DFT results

[r²SCAN+rVV10] Bi2EuCaRb2 (P-4m2): average net Bader charge per Rb atom = 0.73 e, average net Bader charge per Ca atom = 1.35 e, average net Bader charge per Eu atom = 1.17 e, average net Bader charge per Bi atom = -1.99 e
[r²SCAN+U+rVV10] MnBC5O5Cl2 (Fdd2): average net Bader charge per Mn atom = 0.96 e, average net Bader charge per B atom = 1.27 e, average net Bader charge per C atom = 1.03 e, average net Bader charge per O atom = -1.18 e, average net Bader charge per Cl atom = -0.72 e
[r2SCAN meta-GGA] Zn3Cu2La2 (C2/m): average net Bader charge per La atom = 1.18 e, average net Bader charge per Cu atom = -0.65 e, average net Bader charge per Zn atom = -0.35 e
[r²SCAN+rVV10] CsNa2CuCl4 (Cmcm): average net Bader charge per Cs atom = 0.85 e, average net Bader charge per Na atom = 0.88 e, average net Bader charge per Cu atom = 0.61 e, average net Bader charge per Cl atom = -0.81 e